* As2Cs7K7Te4 (P3m1): PBE average volume per atom 51.0 Å³ per atom
* PdBrCl (P-1): r2SCAN+rVV10 average volume per atom 24.9 Å³ per atom
* LiAlS2 (lithium aluminum sulfide) (P41212): HSE06 average volume per atom 20.6 Å³ per atom
* TlLuTe2 (thallium lutetium telluride) (R-3m): r2SCAN+rVV10 average volume per atom 33.0 Å³ per atom